{"formula": "TmAgTe2", "sg": "P63mc", "xc": "r2SCAN+rVV10", "remark": "4f moments left out", "magnetic moment [μB/atom]": 0.00}
{"formula": "NaTlO2", "sg": "I41/amd", "xc": "r²SCAN", "magnetic moment [μB/atom]": 0.00}